First-principles data

TlI-type AgCl (Cmcm) by DFT-PBE → heat of formation -0.42 eV per atom; vs expt.: AgCl (chlorargyrite, Fm-3m): formation enthalpy = -127.1 kJ/mol, or -0.6587 eV/atom (298.15 K)
TiVN2 (Pmm2, orthorhombic) by WC (remark: doubtful: it includes the strain energy of another functional's geometry) → heat of formation -1.45 eV per atom
SnVGe2 (P-4m2, tetragonal) by DFT-PBEsol → heat of formation 0.56 eV per atom
Y3TaO7 (Cmme, orthorhombic) by DFT (r2SCAN) (remark: doubtful: it includes the strain energy of another functional's geometry) → heat of formation -3.49 eV per atom
PbCaTiSnO6 (F-43m, cubic) by DFT-PBEsol → heat of formation -2.27 eV per atom
ordered In0.75Sc0.25N (P3m1, trigonal) by SevenNet-l3i5 (machine-learned potential) → heat of formation -0.37 eV per atom
ordered Hg0.5Zn0.5S (P3m1, trigonal) by DFT-PBE (remark: doubtful: it includes the strain energy of another functional's geometry) → heat of formation -0.45 eV per atom
ordered Mg0.5Zn0.5F2 (Cmmm, orthorhombic) by PBE+D3 → heat of formation -2.88 eV per atom